Simulation summary

Formula  Space group  Theory  Electron-phonon contribution to the band gap temperature coefficient at 300 K (fixed lattice) [meV/K]  Band gap ZPR at fixed lattice parameters [meV]  Electron-phonon renormalization of the band gap at 300 K (fixed lattice) [meV]
Sr$_6$YAl(BO$_3$)$_6$  R-3  DFT (r2SCAN)  -1.21  -817  -1034